Calculated properties

a mean-field microkinetic model on optB88-vdW//rev-vdW-DF2 (worse than guessing on published processes) predicts that MoBr₄-then-SiH₃CH₃ thermal ALD of MoSi₂ on Mo/Si-terminated tetragonal MoSi₂ (110) (doses: 10 Pa for 2 s then 100 Pa for 10 s, with 5 s purges) (remark: this model missed its lab check; growth from the precursor alone may be false; saturation is unsure, as dense layers rebuild the surface; no growth of MoSi2, with solid C favoured; that may be false, as this functional puts deposition too far uphill) has a net Mo growth per cycle (100 °C) of 0.00 atoms/nm², a net Si growth per cycle (100 °C) of 0.00 atoms/nm², a net Mo growth per cycle (200 °C) of 0.00 atoms/nm², a net Si growth per cycle (200 °C) of 0.00 atoms/nm², a net Mo growth per cycle (300 °C) of 0.00 atoms/nm² and a net Si growth per cycle (300 °C) of 0.00 atoms/nm². a mean-field microkinetic model on RPBE//rev-vdW-DF2 (worse than guessing on published processes) gives molybdenum thermal ALD on the Mo(111) surface by alternating MoOCl₄ and Al(CH₃)₃ pulses (doses: 10 Pa for 2 s then 100 Pa for 10 s, with 5 s purges) (remark: this model missed its lab check; a real surface may go on oxidising; saturation is unsure, as dense layers rebuild the surface; self-limited growth, with solid C favoured; the cycles swing, perhaps falsely, and their mean is taken) a net Mo growth per cycle (200 °C) of 0.53 atoms/nm². a mean-field microkinetic model on optB88-vdW//rev-vdW-DF2 (worse than guessing on published processes) gives the thermal ALD process for Mo₅Si₃ with MoCl₄ as the first precursor and Si₃H₈ as the second reactant on Si-terminated Mo₅Si₃(110) (doses: 10 Pa for 2 s then 100 Pa for 10 s, with 5 s purges) (remark: this model missed its lab check; some by-products' volatility is assumed; self-limited growth, off the film's composition; the amount may depend on the film's assumed reach; the outcome rests on a by-product's vapour pressure, which is very unsure) a net Mo growth per cycle (400 °C) of 10 atoms/nm² and a net Si growth per cycle (400 °C) of 20 atoms/nm².